First-principles data

Formula  Theory  Remark  Binding energy of the free neutral atom to the sheet (positive if bound) [eV]
C atom at an interstitial site inside a suspended 2H-WS2 monolayer  rev-vdW-DF2  the same atoms are lower as another defect; not checked against measurements  3.04